compound, symmetry, system, method, remark, result
Pt2AuTe3(0001) surface, No. 164, film thickness 10.2 Å, DFT-HSE06, doubtful: it includes the strain energy of another functional's geometry, surface energy σ 0.17 J m-2
CdHg3Zn2S6, No. 156, "neutral S-on-Hg antisite (site 3 of 3), supercell of 36 atoms", DD-PBE0, -, calculated largest eigenvalue gap in the neighborhood of the Fermi level 1.085 eV; calculated ε(lowest unoccupied) − ε(highest occupied) 1.085 eV